First-principles data

Task: estimate the mBEEF result for Mg₃FeO₄ (Pm3̄m).
Answer: volume per atom 9.4 Å3/atom

Q: What does optB86b-vdW give for a (110)-oriented La₈Ag₂Al surface (C2/m) (slab thickness = 9.8 Å)?
A: The D(E) averaged from about 0.2 eV below to about 0.2 eV above E_F is 1.409 states/eV per atom.

Task: estimate the PET-OMat-S (machine-learned potential) result for Ge substituting for Si in Hg4SiSe6 (Cc) (1 in 4).
Answer: energy of substitution 0.61 eV

Q: What does GGA-PBEsol give for a (001)-oriented Ba₈Ca surface (I4/mmm) (slab thickness = 9.4 Å)?
A: The electron work function is 2.39 eV.

Task: estimate the GGA-PBEsol result for a (100)-oriented TiPt₅ surface (Cmmm) (slab thickness = 5.8 Å).
Answer: E_surf 2.48 J/m^2

Task: estimate the HSE06 hybrid DFT result for the (110) surface of NaCaP (F-43m) (9.5 Å film).
Answer: ionization energy 4.20 eV

Task: estimate the r2SCAN+SOC result for a Se substitutional on Te in Cu₃TeS₃F (R3m) (substituted fraction x = 1/4).
Answer: energy of substitution 0.27 eV

Task: estimate the GGA-PBEsol result for Zr2V3IrGa2 (Imm2).
Answer: theoretical energy band gap 0.00 eV